Pb4HfZrSn2O12 (Amm2) by DFT (PBE) -> direction-averaged hole mass m_h (harmonic mean) 0.701 m_0
rhombohedral Cl₆MnSn (R3) by rev-vdW-DF2 (remark: doubtful) -> direction-averaged hole mass m_h (harmonic mean) 6.589 m_0
monoclinic Ag₄HfPb₂Se₈Sn (C2) by DFT (PBE) -> direction-averaged hole mass m_h (harmonic mean) 0.748 m_0, energy relative to the composition-weighted average of Ag₂PbSnSe₄ and Ag₂PbHfSe₄ in their I4̄ forms -1.375 meV atom⁻¹
tetragonal HLi₄P (I4₁/a) by vdW-DF2 -> direction-averaged hole mass m_h (harmonic mean) 1.319 m_0, arithmetic mean of the Voigt and Reuss shear moduli 19.19 GPa, Hill-averaged Young's modulus 47.22 GPa, elastic stiffness c11 44.95 GPa, elastic stiffness c12 20.97 GPa, elastic stiffness c13 15.04 GPa
monoclinic Hf₂S₁₀Ti₂Zr (C2), nanosheet, 2 layers by rev-vdW-DF2 -> direction-averaged hole mass m_h (harmonic mean) 0.219 m_0
monoclinic CdMg₂O₆Zn₃ (Pm) by DFT (PBE) (remark: doubtful) -> direction-averaged hole mass m_h (harmonic mean) 0.943 m_0
monoclinic Mo₄S₅Se₂Te (Pm) by GFN1-xTB (tight binding) (remark: doubtful: it relaxed to a cell whose proportions differ from the given one's by over 8%) -> direction-averaged hole mass m_h (harmonic mean) 1.068 m_0, arithmetic mean of the Voigt and Reuss shear moduli 27.62 GPa, Hill-averaged Young's modulus 70.86 GPa, highest Gamma-point phonon wavenumber of the calculated cell 383.9 cm-1, Voigt-Reuss-Hill Poisson ratio ν_VRH 0.283
rhombohedral Cl₆PbTi (R3), nanosheet, 1 layer by PBE+D3(BJ) (remark: doubtful) -> direction-averaged hole mass m_h (harmonic mean) 1.853 m_0
cubic AsLi₄P₃Zn₄ (P4̄3m) by PBE+D3(BJ) -> direction-averaged hole mass m_h (harmonic mean) 0.206 m_0
monoclinic B₂NP (Cm) by GFN1-xTB (tight binding) -> direction-averaged hole mass m_h (harmonic mean) 0.713 m_0, arithmetic mean of the Voigt and Reuss shear moduli 179.4 GPa, Hill-averaged Young's modulus 427.6 GPa, highest Gamma-point phonon wavenumber of the calculated cell 942.6 cm-1, energy relative to the composition-weighted average of BN and BP in their P63mc forms 473.1 meV atom⁻¹, Voigt-Reuss-Hill Poisson ratio ν_VRH 0.192
monoclinic MoSe₄Te₄W₃ (Pm) by r²SCAN+rVV10 -> direction-averaged hole mass m_h (harmonic mean) 1.073 m_0
trigonal C₄Si₃Ti (P3m1) by r²SCAN+rVV10 -> direction-averaged hole mass m_h (harmonic mean) 0.688 m_0
trigonal BrCrLiP (P3m1) by DFT (r2SCAN) -> direction-averaged hole mass m_h (harmonic mean) 1.161 m_0, largest atomic spin magnetic moment 3.158 Bohr magnetons
orthorhombic S₃SeW₂ (Pmn2₁), nanosheet, 2 layers by PBE+D3(BJ) -> direction-averaged hole mass m_h (harmonic mean) 0.995 m_0
monoclinic MoO₆W (Pm) by DFT (PBE) (remark: doubtful) -> direction-averaged hole mass m_h (harmonic mean) 1.770 m_0
triclinic O₁₂Se₄SnTi (P1̄) by DFT (PBEsol) -> direction-averaged hole mass m_h (harmonic mean) 2.265 m_0, energy relative to the composition-weighted average of SnSe₂O₆ and TiSe₂O₆ in their P21/c forms -0.852 meV atom⁻¹